DFT results

Calculations on the reaction O-[C3H9Si]* + Zr(NMe2)4 → O-Zr(NMe2)3* + [C3H9Si]NMe2 (Zr(NMe2)4 = tetrakis(dimethylamido)zirconium) at a full inhibitor layer of (dimethylamino)trimethylsilane (bound by SiMe3(NMe2) + H* → SiC3H9* + C2H7N; 2.8 per nm²) on amorphous SiO2 with 4.1 OH per 100 Å² of surface (simulation cell cross-section 1.45 nm²) with HSE06-D3(BJ)//r²SCAN+rVV10 (remark: not checked against measurements; one patch of a glass that a learned potential made; the slab has a lower form) yield a transition-state energy relative to the separated reactants of 1.64 eV, an energy barrier with respect to the adsorbed state of 2.41 eV, an energy of the adsorbed products relative to the separated reactants of 0.26 eV and an overall reaction energy, separated reactants to separated products of -0.60 eV.